Calculated properties

According to PBEsol, SnZn2Pt3 in No. 164 has a density of states within about 0.2 eV of the Fermi level of 0.436 states/eV per atom.
According to r2SCAN, AlMoOF2 in No. 123 (using the MoInOF2 cell parameters) has a density of states within about 0.2 eV of the Fermi level of 0.554 states/eV per atom and a spin polarisation near the Fermi level of -46.81 %.
At the LAK level, NiPdCoFe in No. 10 (-0.5% isotropic strain within the (001) plane) shows a density of states within about 0.2 eV of the Fermi level of 0.536 states/eV per atom, a mean Fermi velocity of 4.489 10⁵ m/s, a spin polarisation near the Fermi level of -52.17 % and a largest spin moment on one atom of 3.121 μB.
At the r2SCAN+D3(BJ) level, ReMo2S4Se2 in No. 8 (-0.75% isotropic strain within the (001) plane) (remark: doubtful: the average over energy may be far from the value at the Fermi level itself, and can even change the other way) shows a density of states within about 0.2 eV of the Fermi level of 0.546 states/eV per atom.
At the HSEsol level, Sc2CoO in No. 166 (-3% uniaxial deformation along [0001], cell otherwise fixed) shows a density of states within about 0.2 eV of the Fermi level of 0.415 states/eV per atom, a mean Fermi velocity of 4.951 10⁵ m/s, an energy relative to the unstrained cell of 10.43 meV/atom and a uniaxial stress, positive in tension of -8.581 GPa.
At the r2SCAN+SOC level, Al5Rh2Ti in No. 8 shows a density of states within about 0.2 eV of the Fermi level of 0.477 states/eV per atom.
According to OFR2, Ni4Fe3W in No. 139 has a density of states within about 0.2 eV of the Fermi level of 0.684 states/eV per atom, a spin polarisation near the Fermi level of -4.35 % and a largest spin moment on one atom of 2.693 μB.
At the PBEsol level, Cu7Pd3 in No. 12 (+2.4% uniaxial deformation along [001], cell otherwise fixed) shows a density of states within about 0.2 eV of the Fermi level of 0.341 states/eV per atom, an energy relative to the unstrained cell of 6.052 meV/atom and a uniaxial stress, positive in tension of 6.186 GPa.
At the HSE06 level, In3As2Sb in No. 71 (under biaxial strain of +3% in the (001) plane, other dimensions fixed) shows a density of states within about 0.2 eV of the Fermi level of 0.518 states/eV per atom, an energy relative to the unstrained cell of 18.04 meV/atom and a mean in-plane stress, positive in tension of 3.557 GPa.
At the AM05 level, Cu3Au in No. 25 shows a density of states within about 0.2 eV of the Fermi level of 0.288 states/eV per atom and a mean Fermi velocity of 9.494 10⁵ m/s.
According to optPBE-vdW, Al5Co4Mo in No. 123 (-2.4% isotropic strain within the (001) plane) has a density of states within about 0.2 eV of the Fermi level of 0.521 states/eV per atom and a mean in-plane stress, positive in tension of -3.167 GPa.
According to r2SCAN, AlIn2MnO6 in No. 146 has a density of states within about 0.2 eV of the Fermi level of 0.387 states/eV per atom, a spin polarisation near the Fermi level of 100 % and a largest spin moment on one atom of 3.782 μB.
At the HSE12s+SOC level, SnNi5P in No. 123 shows a density of states within about 0.2 eV of the Fermi level of 0.385 states/eV per atom.
According to WC, hcp Ru in P63/mmc (-0.75% uniaxial strain along [11-20]) has a density of states within about 0.2 eV of the Fermi level of 0.809 states/eV per atom, a mean Fermi velocity of 6.502 10⁵ m/s, an energy relative to the unstrained cell of 1.313 meV/atom and a uniaxial stress, positive in tension of -4.080 GPa.
At the r2SCAN+rVV10 level, SnHf6Si in No. 200 shows a density of states within about 0.2 eV of the Fermi level of 1.121 states/eV per atom.
According to PBEsol, FeMn3Pt4 in No. 139 (remark: not the ground state) has a density of states within about 0.2 eV of the Fermi level of 1.001 states/eV per atom, a spin polarisation near the Fermi level of -11.59 %, a shear modulus (Hill average) of 72.92 GPa, a Young's modulus (Hill average) of 191.4 GPa, an elastic constant C11 of 267.1 GPa and an elastic constant C12 of 59.05 GPa.